DFT results

Within LAK on r2SCAN geometries, a Ga atom (bonded to 5 O; 3.89 Å from the defect) at an O vacancy (charge +2; the missing O was bonded to 3 In and 1 Ga; nearest metals Ga at 2.1 Å, In at 2.2 Å, In at 2.6 Å, In at 2.6 Å and Ga at 3.3 Å) in amorphous In-Ga-O with In:Ga = 2:1 (remark: such values missed their lab check; a learned potential made the glass) is found to have a NQCC C_Q for Ga-71 of 11.8 MHz. A Ga atom (bonded to 6 O; to 5 O without the defect; 3.61 Å from the defect) at an O vacancy (charge 0; the missing O was bonded to 3 In and 1 Zn; nearest metals In at 1.5 Å, In at 2.0 Å, In at 2.4 Å, Zn at 2.5 Å and Zn at 3.1 Å) in InGaZnO$_4$ with an amorphous structure was studied in DFT-r2SCAN (remark: such values missed their lab check; a learned potential made the glass), where its NQCC C_Q for Ga-71 equals -23.1 MHz and its η$_Q$ equals 0.03. A Ga atom (bonded to 4 O; 3.41 Å from the defect) at an O vacancy holding one H (charge +1; as H on metal; the missing O was bonded to 3 In and 1 Ga; nearest metals Ga at 1.9 Å, In at 2.2 Å, In at 2.4 Å, In at 2.5 Å and Ga at 3.4 Å) in amorphous In-Ga-Zn oxide (In:Ga:Zn = 2:1:2) was studied in HSE06 on r2SCAN geometries (remark: such values missed their lab check; a learned potential made the glass), where its NQCC C_Q for Ga-71 equals -23.0 MHz. A Ga atom (bonded to 4 O; 3.27 Å from the defect) at interstitial H (charge +1; as a hydroxyl; nearest metals Zn at 2.4 Å, Zn at 2.5 Å, In at 2.6 Å, Zn at 2.7 Å and Zn at 3.0 Å) in amorphous In-Ga-Zn oxide (In:Ga:Zn = 1:3:2) was studied in DFT-r2SCAN (remark: such values missed their lab check; a learned potential made the glass), where its NQCC C_Q for Ga-71 equals -9.5 MHz and its η$_Q$ equals 0.85. Within LAK on r2SCAN geometries, a Ga atom (bonded to 5 O; 3.68 Å from the defect) at an O vacancy (charge 0; the missing O was bonded to 4 Ga; nearest metals Ga at 1.4 Å, Ga at 2.0 Å, Ga at 2.1 Å, Ga at 2.2 Å and Ga at 3.4 Å) in amorphous Ga2O3 (remark: such values missed their lab check; a learned potential made the glass) is found to have a NQCC C_Q for Ga-71 of -13.1 MHz.